DFT results

We ran r2SCAN+rVV10 on a hexagonal InN (11$\bar{2}$0)/cubic CrN (100) stack and found that its work of separation per unit area is 1.66 J m-2, its minimum distance across the interface d$_{min}$ is 2.07 Å and its interface dipole is 0.532 eV.